DFT results

| formula | symmetry | case | functional | density of states within about 0.4 eV of the Fermi energy [states/eV per atom] |
|---|---|---|---|---|
| CoAu2Ni3Si6 | P4mm | - | vdW-DF2 | 0.416 |
| Ge7Si4C3 | R3m | +2.4% biaxial strain in the (0001) plane | vdW-DF-cx | 0.076 |